| Crystal | Symmetry | Method | Result |
|---|---|---|---|
| HfP₂S₇ | Fddd, no. 70 | hybrid DFT (HSE06) | computed smallest direct gap 2.76 eV; bandgap calculated with spin–orbit coupling (SOC) 2.68 eV; computed smallest same-k valence-to-conduction gap with SOC 2.76 eV |
| Ba2Cu(AsO4)2 | C2/m | r2SCAN+U | computed smallest direct gap 2.58 eV |
| IrYbF₇ | P2₁, no. 4 | hybrid DFT (HSE06) | computed smallest direct gap 2.17 eV |
| PdTl₂Br₃F | Amm2, no. 38 | hybrid DFT (HSE06) | computed smallest direct gap 2.28 eV; bandgap calculated with spin–orbit coupling (SOC) 1.57 eV; computed smallest same-k valence-to-conduction gap with SOC 2.21 eV |
| C₂₄H₂₄FeN₆O₂Se₂ | P-1, no. 2 | hybrid DFT (HSE06) | computed smallest direct gap 2.41 eV |
| HgLa₂O₄ | C2/m, no. 12 | hybrid DFT (HSE06) | computed smallest direct gap 3.99 eV; bandgap calculated with spin–orbit coupling (SOC) 3.80 eV; computed smallest same-k valence-to-conduction gap with SOC 4.00 eV |
| CoSb₃P₆O₂₄ | P1, no. 1 | r2SCAN+U | computed smallest direct gap 2.08 eV; bandgap calculated with spin–orbit coupling (SOC) 2.06 eV |
| LaBaSi₄N₇ | P6₃mc, no. 186 | hybrid DFT (HSE06) | computed smallest direct gap 3.89 eV; bandgap calculated with spin–orbit coupling (SOC) 3.71 eV |